*CCH2CH2C → *CCH2CHC + *H over Ir(211) by rev-vdW-DF2 (remark: this method missed its lab check) => activation barrier relative to the adsorbed reactant 0.94 eV